Computed values

formula & space group & case & theory & calculated band gap [eV] & experimental value \\
\hline
monoclinic Mg2 O7 V2 & C2/m, no. 12 & (100) plane strained biaxially by -1.5%, remaining dimensions unchanged & HSE06 hybrid DFT & 4.1 & - \\
tetragonal Al1 In2 N3 & I$\bar{4}$m2, no. 119 & +0.75% isotropic strain within the (001) plane & evGW0@PBEsol & 1.2 & - \\
tetragonal Au1 Ca4 Cu1 & I422, no. 97 & (001) plane strained biaxially by +2%, remaining dimensions unchanged & r2SCAN meta-GGA & 0.0 & - \\
monoclinic B3 O6 Sb1 & C2, no. 5 & - & revTPSS & 4.1 & - \\
orthorhombic Nb1 Si2 & Cmcm, no. 63 & -1.2% isotropic strain within the (001) plane & DFT (PBEsol) & 0.0 & unstrained Nb1 Si2 (P6222): band gap 0 eV (a metal, no gap) \\
GaAlPAs & R3m & -3% uniaxial strain along [0001] & AM05 & 1.0 & - \\
B19′ NiTi & - & +3.6% [100]/[010] shear strain & HSE06 hybrid DFT & 0.0 & unstrained NiTi (martensite, P21/m): band gap 0 eV (metallic, no gap) \\
LiTiRhPb & F-43m & - & evGW0@r2SCAN & 1.5 & - \\
monoclinic Ge2 Lu2 O7 & C2/m, no. 12 & - & DD-r2SCANH & 7.3 & - \\
cubic Ag2 H6 Sn1 & Fm$\bar{3}$m, no. 225 & - & r2SCAN+SOC & 0.0 & - \\
tetragonal As4 Be1 Ge1 Si1 Zn1 & I$\bar{4}$, no. 82 & - & HSE12 & 1.6 & - \\
orthorhombic Ga1 O4 V1 & Cmcm, no. 63 & fixed AlVO$_{4}$ cell & HSE06 hybrid DFT & 4.8 & - \\